First-principles data

| Formula | Space group | Case | Functional | Remark | Result |
|---|---|---|---|---|---|
| Al1 Pd3 Sc2 | P-3m1, no. 164 | neutral antisite Sc on the Pd sublattice (next to 3 Al, 6 Pd and 5 Sc), supercell size: 48 atoms | HSEsol | - | mean density of states in a window of roughly ±0.4 eV centred on E_F 0.438 states/eV per atom |
| Ta5Ti3C8 | C2/m | neutral C vacancy (site 3 of 3), 32-atom cell, from the pure elements | PBEsol | - | formation enthalpy 0.64 eV |
| Ni1 Si1 Ta1 | R-3m, no. 166 | Al incorporated on the Si sublattice, 1 of 8 replaced | PBEsol | - | ΔE_sub 0.32 eV |
| Ag1 In1 Sr1 | P-62m, no. 189 | - | PET-OMAD-S (machine-learned potential) | - | elastic stiffness coefficient c44 27.67 GPa; Poisson's ratio ν_H in the Hill approximation 0.323; aggregate compressional wave velocity V_P 3.171 km s⁻¹; aggregate shear-wave velocity V_S 1.622 km s⁻¹; Debye temperature Θ_D from the average sound velocity 182.3 K |
| Sb2 Se5 Sn1 | P1, no. 1 | neutral vacant Se site (site 1 of 5), supercell size: 32 atoms | r2SCAN+rVV10 | - | computed largest energy gap near the Fermi level 1.099 eV; computed highest occupied to lowest unoccupied eigenvalue gap 1.099 eV |
| Hf1 S6 Ta1 Zr1 | Cm, no. 8 | 2D form, N = 2 layers | rev-vdW-DF2 | - | cleavage energy E_cl 0.37 J m⁻² |
| Mo5 Ta1 W1 | I4mm, no. 107 | neutral vacant W site, 35-atom host supercell, chemical potentials taken from the elemental phases | r²SCAN | - | formation enthalpy 4.00 eV |
| ordered Cd0.6Hg0.2Zn0.2S(11-20) | R3m, no. 160 | 6.1 Å thick film | SOGGA | - | VBM depth below vacuum 5.74 eV |
| Zr6NbMoC8 | C2/m | - | r²SCAN | - | cell length a 5.672 Å; unit-cell edge length b 3.275 Å; lattice constant c 21.48 Å |
| Bi7 S12 Sb1 | Pm, no. 6 | - | PET-OMAD-S+D3(BJ) (machine-learned potential) | - | average volume per atom 22.8 A^3/atom |
| Cr2 Mn1 Se4 | P-1, no. 2 | neutral antisite Cr on the Mn sublattice, 28-atom host supercell, chemical potentials taken from the elemental phases | PET-OMat-S (machine-learned potential) | doubtful | formation enthalpy 0.18 eV |
| Si1 Ta1 Zr1(0 0 1) | I4/mmm, no. 139 | 7.3 Å thick film | HSE06 | doubtful | mean density of states in a window of roughly ±0.2 eV centred on E_F 0.444 states/eV per atom |